compound & case & theory & remark & result \\
\hline
N on O's site in amorphous Ga-Zn oxide (Ga:Zn = 1:2) & at an O site originally bonded to Ga at 1.85 Å, Zn at 1.97 Å, Zn at 2.02 Å, Zn at 2.12 Å & HSE06 hybrid DFT & a learned potential made the glass; not checked against measurements, and a related check on crystals missed; a single hole may be bound too weakly; one site in one model & transition level below conduction band (+1/0) 1.60 eV; transition level below conduction band (0/-1) 0.74 eV; transition level above valence band (+1/0) 1.17 eV; transition level above valence band (0/-1) 2.03 eV \\
low-density amorphous InGaZnO4 (5.53 g/cm³) with one O atom replaced by N & at the oxygen site bound to gallium at 1.81 and 1.90 Å and to indium at 2.14 Å before defect formation & HSE06 hybrid DFT & a learned potential made the glass; not checked against measurements, and a related check on crystals missed; the RPA puts such levels lower in energy; one site in one model & transition level below conduction band (+1/-1) 0.96 eV \\
self-trapped-hole peroxide center with net charge +2 in amorphous Ga-Zn mixed oxide ([Ga]:[Zn] = 5:1) & in a few-Å radius around an O site at the VB edge, original nearest neighbors Ga 1.81 Å, Zn 1.88 Å, Zn 1.96 Å & r2SCAN meta-GGA & a learned potential made the glass; not checked against measurements, and a related check on crystals missed; one site in one model; the holes would rather be in the valence band & transition level below conduction band (+2/0) 2.48 eV; transition level above valence band (+2/0) -0.33 eV \\
N on O's site in amorphous In-Ga oxide (In:Ga = 1:2) & at an O site originally bonded to Ga at 1.81 Å, Ga at 1.86 Å, In at 2.06 Å & HSE06 (relaxed in HSE06) & a learned potential made the glass; not checked against measurements, and a related check on crystals missed; one site in one model & transition level below conduction band (+1/0) 1.23 eV; transition level below conduction band (0/-1) 0.73 eV; transition level above valence band (+1/-1) 1.93 eV; transition level above valence band (+1/0) 1.68 eV; transition level above valence band (0/-1) 2.17 eV \\
interstitial H in amorphous In2O3 & 180-atom sample no. 7 & HSE06 hybrid DFT & a learned potential made the glass; not checked against measurements; the RPA puts such levels lower in energy; corrected for the glass's own relaxation & transition level below conduction band (+1/-1, between each charge's most stable site, counting only the hydride at -1) -1.38 eV; transition level below conduction band (+1/-1, between each charge's most stable site) -0.92 eV \\
interstitial H in amorphous In-Ga-O with an In/Ga atomic ratio of 3/1 & averaged over samples & r2SCAN meta-GGA & a learned potential made the glass; not checked against measurements; the RPA puts such levels lower in energy & transition level below conduction band (+1/-1, between each charge's most stable site, counting only the hydride at -1) -1.35 eV \\
O vacancy in amorphous In–Ga–Zn–O with a cation ratio In:Ga:Zn of 1:1:4 & averaged over samples & r2SCAN meta-GGA & a learned potential made the glass; not checked against measurements; the RPA puts such levels lower in energy & transition level below conduction band (+2/0, between each charge's most stable site) -0.34 eV \\
interstitial O in amorphous In-Ga-Zn oxide (In:Ga:Zn = 4:1:1) & at a site where it rests at charge 0 as a peroxide ion, with O bonded to In at 2.12 Å, In at 2.29 Å, and O bonded to Ga at 2.07 Å, In at 2.17 Å, In at 2.49 Å & DD-PBE0 & a learned potential made the glass; not checked against measurements, and a related check on crystals missed; a single hole may be bound too weakly; one site in one model & transition level below conduction band (0/-1) 0.88 eV; transition level above valence band (0/-1) 2.10 eV \\
self-trapped holes (a peroxide at charge +2) in amorphous In-Ga-Zn oxide (In:Ga:Zn = 3:2:1) & on atoms within a few Å of an O site at the top of the valence band, originally bonded to In at 2.01 Å, In at 2.04 Å, In at 2.11 Å & r2SCAN meta-GGA & a learned potential made the glass; not checked against measurements, and a related check on crystals missed; one site in one model & transition level below conduction band (+2/0) 1.19 eV; transition level above valence band (+2/0) 0.14 eV \\
an O vacancy in amorphous In-Zn oxide (In:Zn = 1:2) & 156-atom sample no. 6 & HSE06 hybrid DFT & a learned potential made the glass; not checked against measurements; the RPA puts such levels lower in energy & transition level below conduction band (+2/0, between each charge's most stable site) -0.33 eV \\
interstitial O2 in an amorphous In–Ga–Zn oxide with atomic ratio In:Ga:Zn = 1:1:2 & at the edge of a void, where it stays an S = 1 O2 molecule at net charge 0, neither O attached to a metal atom & HSE06 (relaxed in HSE06) & a learned potential made the glass; not checked against measurements, and a related check on crystals missed; one site in one model & transition level below conduction band (0/-2) 0.61 eV; transition level below conduction band (0/-1) 1.00 eV; transition level below conduction band (-1/-2) 0.22 eV \\
N on O's site in amorphous In-Zn oxide (In:Zn = 1:1) & mean over sites & HSE06 hybrid DFT & a learned potential made the glass; not checked against measurements, and a related check on crystals missed; a single hole may be bound too weakly & transition level below conduction band (+1/0) 0.47 eV; transition level below conduction band (0/-1) 0.49 eV; transition level above valence band (+1/0) 1.50 eV; transition level above valence band (0/-1) 1.48 eV \\